DFT results

When a two-dimensional structure of In<sub>2</sub>Ga<sub>2</sub>SSe<sub>3</sub> (biaxially strained in plane by +1.2%) is calculated with PBEsol, the theoretical smallest direct gap is 1.502 eV.
We ran HSE06@PBE on Zn<sub>2</sub>As<sub>2</sub>O<sub>7</sub> (space group C2/m) (+2% axial strain in the [010] direction) and found that its theoretical smallest direct gap is 4.380 eV.
We ran PBE on Li16Nb2N8O (space group R-3) (-1.6% biaxial strain in the (0001) plane) and found that its theoretical smallest direct gap is 3.587 eV.
When GeSi<sub>2</sub> (space group C2/m) (under biaxial strain of +1.5% in the (001) plane) is calculated with HSE06, the theoretical smallest direct gap is 1.695 eV.
We ran r²SCAN on cadmium mercury fluoride (Cd<sub>2</sub>HgF<sub>6</sub>) (space group P-3m1) (under biaxial strain of -1.5% in the (0001) plane) and found that its theoretical smallest direct gap is 2.446 eV.
When reidite (ZrSiO<sub>4</sub>) (space group I4<sub>1</sub>/a) is calculated with PBE0@PBE, the theoretical smallest direct gap is 7.170 eV.
We ran HSE06 on ordered Sc<sub>0.5</sub>Al<sub>0.5</sub>N (space group R-3m) and found that its theoretical smallest direct gap is 3.956 eV.
When HgZn3S4 (space group Pm) (at 3 GPa) is calculated with PBEsol, the theoretical smallest direct gap is 1.186 eV.